DFT results

## ordered In$_{0.2}$Ga$_{0.8}$P (Cm), neutral P vacancy defect (site 3 of 5), supercell size: 30 atoms
DFT (PBEsol) results
mean outward NN displacement Δr around the defect: -0.209 Å
largest displacement of a host atom: 0.351 Å

## Ga2AlN3 (I-4m2), neutral N vacancy (next to 4 Ga), 30-atom cell
DFT (PBE) results
mean outward NN displacement Δr around the defect: -0.074 Å
largest displacement of a host atom: 0.132 Å

## Al$_2$As$_3$Ga (P3m1), neutral As vacancy defect (next to 4 Al), supercell size: 24 atoms
r2SCAN meta-GGA results
mean outward NN displacement Δr around the defect: -0.183 Å
largest displacement of a host atom: 0.418 Å

## Al$_3$O$_6$Sc (R3), neutral O vacancy defect (site 1 of 2), supercell size: 40 atoms
DFT (PBEsol) results
mean outward NN displacement Δr around the defect: -0.013 Å
largest displacement of a host atom: 0.061 Å

## TiOsP (P31m), neutral Os vacancy, 27-atom cell
DFT (PBEsol) results
mean outward NN displacement Δr around the defect: -0.026 Å
largest displacement of a host atom: 0.189 Å

## 2H-tin disulfide (P$\bar{3}$m1), neutral S-on-Sn antisite, 27-atom simulation cell, +1% equibiaxial strain parallel to (0001)
PBE+D3(BJ) results
mean outward NN displacement Δr around the defect: -0.104 Å
largest displacement of a host atom: 0.121 Å

## cubic strontium titanate (Pm$\bar{3}$m), neutral O vacancy defect, supercell size: 40 atoms
DFT (PBE) results
mean outward NN displacement Δr around the defect: 0.082 Å
largest displacement of a host atom: 0.108 Å

## NbO$_{10}$P$_2$Ta (P4mm), neutral Ta-on-P antisite, supercell size: 28 atoms
DFT (PBE) results
mean outward NN displacement Δr around the defect: 0.282 Å
largest displacement of a host atom: 0.330 Å

## ordered W$_{0.5}$Mo$_{0.5}$O$_2$ (P$\bar{6}$m2), neutral Mo vacancy defect, supercell size: 24 atoms
PBE+D3(BJ) results
mean outward NN displacement Δr around the defect: 0.091 Å
largest displacement of a host atom: 0.136 Å

## MoN$_2$Ti (P3m1), neutral N vacancy defect (site 4 of 4), supercell size: 32 atoms
DFT (PBEsol) results
mean outward NN displacement Δr around the defect: 0.055 Å
largest displacement of a host atom: 0.065 Å

## manganese sulfide (I$\bar{4}$m2), neutral Mn vacancy defect, 32-atom simulation cell, +2% equibiaxial strain parallel to (001)
DFT (PBE) results
mean outward NN displacement Δr around the defect: 0.100 Å
largest displacement of a host atom: 0.104 Å

## Sn2GeSi5 (R3m), neutral Sn-on-Ge antisite, 32-atom cell
r2SCAN meta-GGA results
mean outward NN displacement Δr around the defect: 0.113 Å
largest displacement of a host atom: 0.159 Å